Calculated properties

r2SCAN+rVV10 gives zinc blende GaN doped with Zr on 18.8% of cation sites, charge-compensated by cation vacancies on 6.25% of cation sites (σ = 0, single SQS configuration, Ga36Zr9N48) a Bader charge of Ga (average) of 1.63 e, a Bader charge of Zr (average) of 2.32 e and a Bader charge of N (average) of -1.66 e.
r2SCAN+rVV10 predicts that Zn-Hf co-doped wurtzite GaN with 25% Zn and 25% Hf on the cation sites (σ = 0, single SQS configuration, Ga24Zn12Hf12N48) has a Bader charge of Ga (average) of 1.65 e, a Bader charge of Zn (average) of 1.11 e, a Bader charge of Hf (average) of 2.33 e and a Bader charge of N (average) of -1.68 e.
r2SCAN+rVV10 gives erbium-doped wurtzite GaN (8.33% of cation sites) (σ = 0, single SQS configuration, Ga44Er4N48) a Bader charge of Ga (average) of 1.65 e, a Bader charge of Er (average) of 1.93 e and a Bader charge of N (average) of -1.68 e.
r2SCAN+rVV10 predicts that (Zn, Ta) co-doped layered hexagonal GaN with 8.33% Zn and 4.17% Ta on the cation sites, layers held flat (σ = 0, single SQS configuration, Ga42Zn4Ta2N48) has a Bader charge of Ga (average) of 1.70 e, a Bader charge of Zn (average) of 1.15 e, a Bader charge of Ta (average) of 2.55 e and a Bader charge of N (average) of -1.69 e.
r2SCAN+rVV10 gives gallium-doped tetragonal ZrO2 (space group P42/nmc) with Ga on 6.25% of its cation sites and compensating vacancies on 1.56% of its O sites (in-plane cell vectors of the polar phase's (001) plane scaled by -3% biaxial strain, own orientation of lowest energy, one special quasi-random Zr30Ga2O63 cell) a Bader charge of Ga (average) of 2.00 e, a Bader charge of Zr (average) of 2.69 e and a Bader charge of O (average) of -1.34 e.
r2SCAN+rVV10 gives (Zn, Hf) co-doped layered hexagonal GaN with 16.7% Zn and 16.7% Hf on the cation sites, layers held flat (σ = 0, single SQS configuration, Ga32Zn8Hf8N48) a Bader charge of Ga (average) of 1.69 e, a Bader charge of Zn (average) of 1.13 e, a Bader charge of Hf (average) of 2.37 e and a Bader charge of N (average) of -1.71 e.
r2SCAN+rVV10 predicts that wurtzite-phase GaN in which 2.08% vacancies on the cation sublattice are compensated by 2.08% vacancies on the nitrogen sublattice (Ga47N47 supercell, zero stress) has a Bader charge of Ga (average) of 1.66 e and a Bader charge of N (average) of -1.66 e.
r2SCAN+rVV10 predicts that layered hexagonal phase of Ga0.75Sc0.25N with an aluminum cation fraction of 25%, constrained to stay flat (σ = 0, single SQS configuration, Ga24Sc12Al12N48) has a Bader charge of Ga (average) of 1.68 e, a Bader charge of Al (average) of 2.51 e, a Bader charge of Sc (average) of 1.89 e and a Bader charge of N (average) of -1.94 e.
r2SCAN+rVV10 gives O-doped wurtzite GaN with O on 12.5% of anion sites and charge-compensating vacancies on 4.17% of cation sites (Ga46N42O6 supercell, zero stress) a Bader charge of Ga (average) of 1.69 e, a Bader charge of N (average) of -1.67 e and a Bader charge of O (average) of -1.32 e.
r2SCAN+rVV10 predicts that tetragonal (P42/nmc) Hf0.5Zr0.5O2 with Ga on 12.5% of the cation sites and compensating vacancies on 3.12% of the O sites (clamped to the polar phase's (111) plane at -2% biaxial strain, in its own lowest orientation, one quasi-random Hf14Zr14Ga4O62 cell) (remark: the tetragonal cell is distorted, and is tetragonal only on average) has a Bader charge of Ga (average) of 1.98 e, a Bader charge of Hf (average) of 2.73 e, a Bader charge of Zr (average) of 2.69 e and a Bader charge of O (average) of -1.35 e.
r2SCAN+rVV10 predicts that layered hexagonal phase of GaN with a boron cation fraction of 16.7%, constrained to stay flat (on a wurtzite-phase (0001) template at -3% epitaxial strain, single quasirandom Ga40B8N48 supercell) has a Bader charge of Ga (average) of 1.66 e, a Bader charge of B (average) of 2.29 e and a Bader charge of N (average) of -1.76 e.
r2SCAN+rVV10 gives scandium-doped wurtzite GaN (41.7% of cation sites) ((0001) film, in-plane biaxial strain 0%, a single quasi-random Ga28Sc20N48 configuration) a Bader charge of Ga (average) of 1.64 e, a Bader charge of Sc (average) of 1.89 e and a Bader charge of N (average) of -1.74 e.
r2SCAN+rVV10 gives (Zn, Zr) co-doped layered hexagonal GaN with 12.5% Zn and 12.5% Zr on the cation sites, layers held flat (σ = 0, single SQS configuration, Ga36Zn6Zr6N48) a Bader charge of Ga (average) of 1.69 e, a Bader charge of Zr (average) of 2.32 e, a Bader charge of Zn (average) of 1.13 e and a Bader charge of N (average) of -1.70 e.
r2SCAN+rVV10 predicts that zinc blende Ga0.75Sc0.25N with La on 2.08% of the cation sites (stress-free, one quasi-random Ga35Sc12LaN48 cell) has a Bader charge of Ga (average) of 1.62 e, a Bader charge of Sc (average) of 1.88 e, a Bader charge of La (average) of 1.80 e and a Bader charge of N (average) of -1.69 e.
r2SCAN+rVV10 gives wurtzite Ga0.75Sc0.25N with Gd on 12.5% of the cation sites (stress-free, one quasi-random Ga30Sc12Gd6N48 cell) a Bader charge of Ga (average) of 1.63 e, a Bader charge of Gd (average) of 1.89 e, a Bader charge of Sc (average) of 1.89 e and a Bader charge of N (average) of -1.73 e.
r2SCAN+rVV10 predicts that Mg-Si co-doped wurtzite GaN with 4.17% Mg and 4.17% Si on the cation sites (σ = 0, single SQS configuration, Ga44Mg2Si2N48) has a Bader charge of Ga (average) of 1.67 e, a Bader charge of Mg (average) of 1.70 e, a Bader charge of Si (average) of 3.14 e and a Bader charge of N (average) of -1.73 e.
r2SCAN+rVV10 gives rock-salt Ga0.75Sc0.25N doped with 4.17 at.% Y (cation basis) (σ = 0, single SQS configuration, Ga34Sc12Y2N48) a Bader charge of Ga (average) of 1.70 e, a Bader charge of Sc (average) of 1.92 e, a Bader charge of Y (average) of 2.01 e and a Bader charge of N (average) of -1.77 e.
r2SCAN+rVV10 gives zinc blende GaN co-doped with 16.7% Ca and 8.33% Ta on the cation sites (σ = 0, single SQS configuration, Ga36Ca8Ta4N48) a Bader charge of Ga (average) of 1.62 e, a Bader charge of Ta (average) of 2.46 e, a Bader charge of Ca (average) of 1.44 e and a Bader charge of N (average) of -1.66 e.
r2SCAN+rVV10 predicts that Gd-doped zinc-blende GaN (8.33% of cations replaced) (σ = 0, single SQS configuration, Ga44Gd4N48) has a Bader charge of Ga (average) of 1.64 e, a Bader charge of Gd (average) of 1.88 e and a Bader charge of N (average) of -1.66 e.
r2SCAN+rVV10 predicts that wurtzite GaN with Sc on 25% of the cation sites ((0001) film at -3% biaxial strain, one quasi-random Ga36Sc12N48 cell) has a Bader charge of Ga (average) of 1.66 e, a Bader charge of Sc (average) of 1.88 e and a Bader charge of N (average) of -1.71 e.
r2SCAN+rVV10 predicts that rock salt-type GaN:Mg,Zr (4.17% Mg, 4.17% Zr, relative to all cations) (σ = 0, single SQS configuration, Ga44Mg2Zr2N48) has a Bader charge of Ga (average) of 1.75 e, a Bader charge of Zr (average) of 2.41 e, a Bader charge of Mg (average) of 1.72 e and a Bader charge of N (average) of -1.78 e.
r2SCAN+rVV10 gives rock-salt GaN doped with 33.3 at.% Y (cation basis) (σ = 0, single SQS configuration, Ga32Y16N48) a Bader charge of Ga (average) of 1.60 e, a Bader charge of Y (average) of 2.02 e and a Bader charge of N (average) of -1.74 e.
r2SCAN+rVV10 gives wurtzite GaN doped with Hf (6.25% of cation sites), charge-compensated by cation vacancies (2.08% of cation sites) (σ = 0, single SQS configuration, Ga44Hf3N48) a Bader charge of Ga (average) of 1.67 e, a Bader charge of Hf (average) of 2.36 e and a Bader charge of N (average) of -1.67 e.
r2SCAN+rVV10 gives scandium-doped wurtzite GaN (50% of cation sites) (σ = 0, single SQS configuration, Ga24Sc24N48) a Bader charge of Ga (average) of 1.64 e, a Bader charge of Sc (average) of 1.89 e and a Bader charge of N (average) of -1.76 e.